Si(100)-(2×1):F with one F on each dimer atom, etch step (*Si)SiF3 + *Si-F → *Si + *Si + SiF4(g) (SiF4 leaving, with a neighbour's F; once the site has reacted with 2 F2), 1.18 nm² cell by transition-state theory on RPBE//r2SCAN+rVV10 (remark: r2SCAN+rVV10 missed its lab check on barriers) -> log10 of the rate constant of crossing the barrier in s⁻¹ (25 °C) -6.1, log10 of the rate constant of crossing the barrier in s⁻¹ (250 °C) 2.3, log10 of the rate constant of crossing the barrier in s⁻¹ (600 °C) 6.9
wurtzite AlN, point defect Mo$_{Al}$, charge +1, 2 unpaired electrons, no free-carrier scattering, 1e20 defects/cm³, averaged over directions by r2SCAN + T-matrix and Boltzmann transport (remark: this method missed its lab check on dopants that give free carriers; leaves out scattering by the defect's spin or reorientation) -> lattice thermal conductivity at 300 K (with only the defect's mass change) 158 W/(m K)
ligand-exchange pathway from AlH(CH$_3$)$_2$ + Si$_2$H$_6$ to AlH$_2$(CH$_3$) + CH$_3$SiH$_2$SiH$_3$ in the gas phase by ωB97M-V//ωB97X-D3(BJ) -> Eckart tunneling factor at the highest transition state (100 °C) 1.1, Eckart tunneling factor at the highest transition state (200 °C) 1.1, Eckart tunneling factor at the highest transition state (300 °C) 1, Eckart tunneling factor at the highest transition state (400 °C) 1
hydroxylated β-Ga2O3(010), with 5.8 terminal OH and 5.8 bridging OH per nm², C atom (in C9H24HfN3; bonded to 3 H and C; one of 3 alike) of the adsorbed product of the step O-H* + Hf(NEtMe)4 → O-Hf(NEtMe)3* + HNEtMe, coverage 0.73 per nm² by PBEsol ΔSCF on r2SCAN+rVV10 geometries (remark: not checked against measurements; the product may have lower forms) -> core-level C 1s binding-energy shift (relative to C bonded to 3 H and C in gaseous Hf(NEtMe)4) -0.81 eV
aqueous cleavage of the Ge-O bond of Ge(OH)3-OSiH3 (a cluster model of SiGe's oxide) by acetic acid, 3 further explicit waters, etchant at 1 mol/L, associative path by r2SCAN-D4/SMD//B3LYP-D4 (remark: this method missed its lab check; the change with temperature is unreliable) -> log10 of the Eyring rate per bond in s⁻¹ (80 °C, 1 mol/L of etchant) 4.4
OH-terminated m-HfO$_2$($\bar{1}$11) (terminal OH: 2.3 nm⁻², bridging OH: 2.3 nm⁻²), Cl atom (bonded to Al, and to Hf of the surface; one of 2 alike) of intact adsorbed AlCl3, coverage 0.76 per nm² by r2SCAN+rVV10 -> bond length Cl-Al 2.24 Å, bond length Cl-Hf (to the surface) 2.65 Å, height above the adsorbate-free surface's top heavy atom 0.8 Å
surface reaction CoHCl(ads) + H(ads) → CoCl(ads) + H$_2$(ads) on Al/Co-terminated CoAl(110) by optB88-vdW//rev-vdW-DF2 (remark: this method puts whole depositions too far uphill; the program warned about an electronic state) -> reaction energy (each species adsorbed separately) 0.99 eV
low-density a-InGaZnO$_4$ model with ρ = 5.24 g·cm⁻³, O atom (bonded to 2 In and 2 Ga; 2.97 Å from the defect) at an O vacancy holding one H (charge +1; as H on metal; the missing O was bonded to 2 Ga and 1 Zn; nearest metals Ga at 1.9 Å, Zn at 2.7 Å, Ga at 3.1 Å, Zn at 3.2 Å and Ga at 3.3 Å) by LAK on r2SCAN geometries (remark: such values missed their lab check; a learned potential made the glass) -> quadrupole coupling C_Q of ¹⁷O 2.41 MHz
the gas-phase dissociative electron attachment e⁻ + As2 → As⁻ + As, parent molecule: diarsenic by r2SCAN-D4//ωB97X-D3(BJ) (remark: not checked against measurements) -> thermochemical threshold energy at 0 K 3.00 eV
amorphous phase of In-Ga-Zn-O with 1:2:1 cation stoichiometry, Zn atom (bonded to 4 O at 1.91 to 2.20 Å), defect-free, quenched sample 2 by LAK on r2SCAN geometries (remark: such values missed their lab check; a learned potential made the glass) -> quadrupole coupling C_Q of ⁶⁷Zn 29.1 MHz
nitrogen-doped t-ZrO$_2$ (P42/nmc), anion-site dopant fraction 3.12%, compensating oxygen-vacancy fraction 1.56% of O sites, clamped to the polar phase's (001) plane at 0% biaxial strain, in its own lowest orientation, Zr32O61N2 cell by DFT (r2SCAN) (remark: the same calculation in r2SCAN+rVV10 missed its lab check) -> mean static permittivity (at fixed strain) 52.0, static permittivity normal to the film (at fixed strain, with its fourfold axis in the film's plane) 67.6, lowest principal static permittivity (at fixed strain) 19.4, middle principal static permittivity (at fixed strain) 60.6, highest principal static permittivity (at fixed strain) 75.9
gas-phase dissociative electron attachment e⁻ + SnCp(OH) → SnCp⁻ (rearranged) + OH by r2SCAN-D4//ωB97X-D3(BJ) (remark: not checked against measurements) -> thermochemical threshold energy at 0 K 3.04 eV
amorphous SiO$_2$ after drying, with 1.4 free OH/nm² and exposed, strained Si centers, F atom (in BF2; bonded to B; one of 2 alike) of reacted BF3 (split into BF2 (on O) and F (on Si)), coverage 0.69 per nm² by r2SCAN on r2SCAN+rVV10 geometries (remark: one small patch, and a learned potential made the glass; the surface is metastable, as it has a lower form; other products may be lower) -> Bader charge of F (ground state) -0.83 e, Bader charge of F (with the core hole, counting its charge) 0.00 e, adsorbate's gain of Bader electrons with the core hole (which overstates the charge transfer) 0.14, range of the initial-state F 1s shifts over the like atoms (highest less lowest) 0.23 eV
diffusion of the Ru vacancy along the coincidence interface of RuAl(110) with Si-terminated 3C-SiC(111), matched at 13:20 surface cells, rotated by 16.1°, SiC strained by 0.8% and -1.3% by DFT (r2SCAN) (remark: this method missed its lab check; an idealized interface) -> migration barrier (along [001]) 2.83 eV, migration barrier (along [1-10]) 2.83 eV, migration barrier in the easiest direction minus the bulk's 0.72 eV, migration barrier in the easiest direction minus the bulk's, plus the segregation energy -0.19 eV
rhombohedral AlF$_3$, point defect Li$_{i}$ by hybrid DFT (HSE06) -> distance from the Li atom to its nearest neighbour, F (charge +1) 1.99 Å
a 4-layer stack of WSe2 in AbA CaC BcB CbC stacking, sites lettered from the bottom, anions in capitals by DFT (LDA) (remark: not checked against measurements) -> theoretical band gap 0.99 eV